{"compound": "1T-CrSe2", "system": "orbitals: Cr Se", "method": "r²SCAN+rVV10", "Cr s fraction of N(EF) for the isolated layer [%]": 0.00, "Cr d contribution to the monolayer DOS at the Fermi level [%]": 44, "Se s fraction of N(EF) for the isolated layer [%]": 0.00, "Se p contribution to the monolayer DOS at the Fermi level [%]": 53}